r2SCAN meta-GGA predicts that V_O with added F near the a-HfO₂/a-Al₂O₃ interface (0.9 Å into the amorphous Al2O3 from interface 1) (remark: one site in one model; a lower structure may be missing; not checked against measurements) has an energy released on binding a free F atom, with the Fermi level at the valence-band maximum of amorphous HfO₂ of 4.53 eV and a binding energy E_b referenced to an isolated F atom, positive for a bound state, for the Fermi level at the middle of the amorphous HfO₂ band gap of 6.76 eV.
HSE06+D3(BJ) predicts that the F-decorated V_N near the interface of h-BN on 1L WSe₂ (1.9 Å into the h-BN from interface 1) (remark: one site in one model; includes a wider rearrangement of the stack; its depth differs with its charge; not checked against measurements) has a F binding energy at fixed charge state q = 0 (free-atom reference, positive = bound) of 6.03 eV, an energy to remove the bound F as a free atom, with E_F at mid-gap in monolayer WSe₂ of 5.23 eV and a binding energy (positive if bound) relative to a free F atom, Fermi level at the CBM of monolayer WSe₂ of 6.03 eV.
HSE06 hybrid DFT predicts that an O vacancy with added F near the interface of amorphous HfO2 on amorphous SiO2 (2.7 Å into the amorphous HfO2 from interface 1) (remark: one site in one model; includes a wider rearrangement of the stack; a lower structure may be missing; not checked against measurements) has an energy released on binding a free F atom, with the Fermi level at the valence-band maximum of amorphous HfO₂ of 2.51 eV and a binding energy E_b referenced to an isolated F atom, positive for a bound state, for the Fermi level at the middle of the amorphous HfO₂ band gap of 5.29 eV.
HISS predicts that substitutional N on an O site with added F near the amorphous HfO₂/amorphous In₂O₃ interface (5.5 Å into the amorphous In2O3 from interface 1) (remark: one site in one model; includes a wider rearrangement of the stack; a lower state of another sort isn't counted; an unsure charge correction; not checked against measurements) has a detachment energy of fluorine as a free atom when the Fermi level lies at the conduction band edge of amorphous In₂O₃ of 3.96 eV.
HISS predicts that a •N≡Ga3 dangling bond with an added F, near the interface of Al₂O₃ on GaN(0001) (1.3 Å into the GaN from interface 2, the N face, (000-1), of GaN against Al2O3) (remark: one site in one model; the site was built around H, so may be tight; a lower structure may be missing; not checked against measurements) has a F binding energy at fixed charge state q = 0 (free-atom reference, positive = bound) of 2.27 eV and an E_bind(F) (relative to the isolated atom, ε_F at the VBM of GaN, positive if exothermic) of 2.27 eV.